Simulation summary

Calculations on BaRhIrGe2 in I-4m2 with r²SCAN yield a mean interband ε2 from 800 to 2500 nm of 20.

With r²SCAN, we obtain for Hf2Ni12P7 (hafnium nickel phosphide) in No. 174 a mean interband ε2 from 800 to 2500 nm of 43.

With r²SCAN, we obtain for intermetallic ScTiIn2 in No. 123 a mean interband ε2 from 800 to 2500 nm of 22.

Calculations on intermetallic Y2Hf3Zn2 in No. 160 with r²SCAN yield a mean interband ε2 from 800 to 2500 nm of 38.

With r²SCAN, we obtain for Ca2TiPt4Ge3 in P-4m2 a mean interband ε2 from 800 to 2500 nm of 27.

Calculations on intermetallic Sc5AgIn4 in No. 123 with r²SCAN yield a mean interband ε2 from 800 to 2500 nm of 32.

With r²SCAN, we obtain for YMgZr2Ir4 in R-3m a mean interband ε2 from 800 to 2500 nm of 36.

Calculations on intermetallic Ni2Cu2AuZn2 in No. 12 with r²SCAN yield a mean interband ε2 from 800 to 2500 nm of 24.

Calculations on intermetallic WMn4Al3 in No. 123 with r²SCAN yield a mean interband ε2 from 800 to 2500 nm of 30.

Calculations on intermetallic La2RhPd in No. 11 with r²SCAN yield a mean interband ε2 from 800 to 2500 nm of 20.

Calculations on Ta3PtN (tantalum platinum nitride) in No. 63 with r²SCAN yield a mean interband ε2 from 800 to 2500 nm of 46.

With r²SCAN, we obtain for intermetallic Ag2Au8Ga in No. 12 a mean interband ε2 from 800 to 2500 nm of 45.

With r²SCAN, we obtain for intermetallic Ni2RhPd in No. 47 a mean interband ε2 from 800 to 2500 nm of 58.

Calculations on intermetallic NbCrPt2 in No. 123 with r²SCAN yield a mean interband ε2 from 800 to 2500 nm of 33.

With r²SCAN, we obtain for Ba3In2Ge4 in C2/m a mean interband ε2 from 800 to 2500 nm of 11.

With r²SCAN, we obtain for intermetallic ScNbNi6 in No. 25 a mean interband ε2 from 800 to 2500 nm of 46.